Computed values

- SiC in No. 136: Tersoff (force field) structural energy difference relative to the P63mc form 236.3 meV per atom
- PdBaO3 in No. 221: MACE-MPA-0 (machine-learned potential) structural energy difference relative to the P63mc form 160.5 meV per atom